Compound & Space group & Method & Cell volume per atom [Å^3/atom] \\
\hline
As2CaGe2 & R-3m & r²SCAN+rVV10 & 22.2 \\